First-principles data

Task: estimate the PBEsol result for Ag₂Mg (Cmcm, #63) (at 8 GPa).
Answer: calculated electronic band gap 0.0 eV